At the r2SCAN+D3(BJ) level, an isolated sheet of Po2Bi2S (R-3m) (2L) shows an EA of 4.3 eV.

According to r2SCAN+D3(BJ)-ATM, an isolated sheet of Zr3S2Se4 has an EA of 5.2 eV.

At the HISS level, a Zn4CdSe2Te3(010) slab (Cm) (film thickness 8.5 Å) shows an EA of 3.4 eV.

At the vdW-DF2 level, the (001) surface of NaAsS2 (C2/c) (11.0 Å film) shows an EA of 4.2 eV.

At the MS-B86bl level, the (001) surface of ZrS2 (zirconium sulfide) (Fd-3m) (film thickness 5.1 Å) shows an EA of 4.4 eV.

At the r²SCAN level, a (100)-cut slab of KNa2VSe4 (potassium sodium vanadium selenide) (with a thickness of about 11 Å, orientation given in the ordered crystal's own axes) shows an EA of 4.6 eV.

At the HSE level, the (100) surface of BaCuAs (barium copper arsenide) (I4_1md) (film thickness 4.4 Å) shows an EA of 1.3 eV.

At the vdW-DF3-opt1 level, an isolated sheet of TiHf4SSe9 (Cm) (1L) shows an EA of 5.5 eV.

At the HSE06+D3(BJ) level, a sheet of ZrMo2Se4Te2 (Cm) (1 layer) (remark: doubtful) shows an EA of 4.9 eV.

According to HSE, the (100) surface of CsNa2TaS4 (cesium sodium tantalum sulfide) (I-42m) (film thickness 14.4 Å) has an EA of 3.2 eV.

According to TASK, a Cd3MgSSe3(010) slab (Cm) (film thickness 4.2 Å) has an EA of 2.5 eV.

According to GGA-PBEsol, the (110) surface of Sr2SnO4 (strontium tin oxide) (Cmce) (film thickness 5.2 Å) has an EA of 2.3 eV.